According to r²SCAN+U, Rb₃PuNb₂O₈ [#164] has a net moment of 0.00 μB per atom.
At the r²SCAN+U level, Li₆CuF₈ [#139] shows a net moment of 0.00 μB per atom.
At the r2SCAN meta-GGA level, Sc₅MnCu₄ [#123] shows a net moment of 0.00 μB per atom.
At the r2SCAN meta-GGA level, V₃RuRh₆ [#11] shows a net moment of 0.16 μB per atom.
According to r²SCAN+U+rVV10, KSn2VCl8 [P-1] has a net moment of 0.17 μB per atom.
According to r2SCAN meta-GGA, Sr₄InSi [#15] has a net moment of 0.03 μB per atom.
According to r2SCAN meta-GGA, CsAmW₂O₈ [#15] has a net moment of 0.50 μB per atom.
According to r2SCAN meta-GGA, Fe₄Zn [#87] has a net moment of 2.13 μB per atom.